Calculated properties

[r²SCAN+rVV10] KYTe₂ (No. 166): density = 4.54 g/cm^3, energy relative to competing phases = -161 meV per atom, crystal binding energy relative to isolated atoms = 4.22 eV atom⁻¹
[r2SCAN] YBe₅ (No. 191): magnetization M = 0.0 μ_B/atom
[r2SCAN] KVF₆ (No. 148): electronic part of the relative permittivity (ε_el) = 2.49
[r2SCAN] Ba₂BiSb₂ (No. 71): width of the photon-energy interval showing hyperbolic behaviour = 0.41 eV, chroma = 2, lightness L* = 74, a* = 2, b* (yellowness/blueness) = -1, minimum plasma frequency over polarization directions = 0.90 eV
[r2SCAN] Sr2Ti2O5 (P42/mmc) (remark: the magnetic order is undecided): largest local moment = 0.15 μB, net magnetization = 0.03 T, absolute DOS spin polarization at E_F = 37 %, energy advantage of parallel spin alignment over the best alternative arrangement = 2 meV per magnetic atom
[a learned potential, Reuss's bound at 300 K, on a structure that the potential relaxed and DFT didn't] MgRh₅Zn₂B₂ (No. 127): Reuss bulk modulus at room temperature from a machine-learning interatomic potential = 174.8 GPa
[phonons alone in PBEsol, at 300 K] SrRu2Ge2 (I4/mmm): 300 K mean free path of conduction electrons = 10.0 nm
[r2SCAN] K₂TiMoO₆ (No. 160): volume = 12 Å³ per atom
[PBEsol] Ca₅SnSb₂ (No. 140): density = 3.98 g/cm^3, density of states at the Fermi energy = 0.48 per eV per atom
[r2SCAN] LiZnSi (No. 187): enthalpy of formation = -0.2 eV atom⁻¹
[r²SCAN+rVV10] CuAlGeSe₄ (No. 82): enthalpy of formation = -0.6 eV atom⁻¹
[r2SCAN] Ba₂AcN₂I (No. 7): enthalpy of formation = -1.3 eV atom⁻¹
[r2SCAN] ZrSn₂O₆ (No. 58): electronic part of the relative permittivity (ε_el) = 4.25, frequency of the lowest Γ-point optical mode = 82 cm^-1, highest Γ-point phonon frequency including LO–TO splitting = 766 cm^-1
[r2SCAN] Ca4Si9O19F6 (P2): enthalpy of formation = -3.3 eV atom⁻¹
[DD-r²SCANH with spin-orbit coupling] CsTa(BO3)2 (R-3m): calculated E_gap = 6.2 eV
[r2SCAN] CsH₂PO₄ (No. 4): enthalpy of formation = -2.0 eV atom⁻¹; vs measured: CsH2PO4 (P21/m): formation enthalpy = -374 kcal/mol (298 K)